Simulation summary

Task: estimate the MACE-MPA-0 (machine-learned potential) result for γ-titanium aluminide in P4/mmm (+0.75% uniaxial strain parallel to [110]).
Answer: volume 16.2 Å³/atom

Task: estimate the r2SCAN meta-GGA result for Ti5W3C2N2 in C2.
Answer: mean distance from the W site to its 3 nearest neighbours 2.097 Å

Task: estimate the DFT (PBEsol) result for Mg2NiCu in Fm-3m.
Answer: bulk modulus 87 GPa

Q: What does SevenNet-l3i5 (machine-learned potential) give for KLiZnO₂ in C2/m (+3.6% uniaxial strain parallel to [001])?
A: The volume is 13.7 Å³/atom.

Task: estimate the optB88-vdW result for Ti₂NbN₃ in Immm ((010)-plane biaxial strain: -1%).
Answer: volume 9.9 Å³/atom

Task: estimate the r2SCAN meta-GGA result for Ni₄In₃Sn₂Sb in P3m1.
Answer: density of states within about 0.2 eV of the Fermi level 0.372 states/eV per atom

Task: estimate the DFT-LDA result for rock salt lanthanum antimonide.
Answer: density of states within about 0.2 eV of the Fermi level 0.153 states/eV per atom and mean Fermi velocity 4.860 10⁵ m/s

Task: estimate the MACE-MPA-0 (machine-learned potential) result for W2CoPt2Ni in P4mm (on the lattice of Fe2CoPt2Ni).
Answer: shear modulus (Hill average) 141.9 GPa, Young's modulus (Hill average) 380.4 GPa, elastic constant C11 596.8 GPa, elastic constant C12 273.8 GPa, elastic constant C13 348.2 GPa and elastic constant C33 448.8 GPa